According to RPBE//rev-vdW-DF2, Co(PF3)2* → Co(PF3)* + PF3* on Co/Si-terminated CoSi2(110) (remark: this method puts whole depositions too far uphill) has a reaction energy with each species adsorbed separately of -1.59 eV.
At the r2SCAN+rVV10 level, the etch step (*Si)2(*SiBr)SiBr + F(g) → (*Si)2SiBrF + *SiBr• (F• breaking the Si-Si dimer bond) on Si(100) 2×1 with both atoms of every dimer bearing one Br (1.18 nm² slab cell) (remark: not checked against measurements; other bonds change too) shows a reaction energy from the separated reactants to the product of -3.22 eV.
At the r2SCAN+rVV10 level, the etch step (*O)SiF3 + CH3F(g) → *OCH3 + SiF4(g) (CH3F breaking the last Si-O back bond; once the site has reacted with 1 HF) on α-quartz SiO2(0001) with 9.7 geminal silanols per nm² (1.44 nm² cell) (remark: not checked against measurements; other bonds change too) shows a ΔE_rxn with reactants and products at infinite separation of 0.37 eV and a reaction energy ΔEr (free reactants to adsorbed products, desorption excluded) of 0.07 eV.
At the r2SCAN+rVV10//rev-vdW-DF2 level, the RhCl(PF₃)₂* fragmentation step giving RhCl(PF₃)* + PF₃* on an Rh(211) slab (remark: this method puts whole depositions too far uphill; a bond is so stretched that an adsorbate may be little more than its pieces; the slab's lower magnetic state isn't used) shows a reaction energy with each species adsorbed separately of -0.50 eV.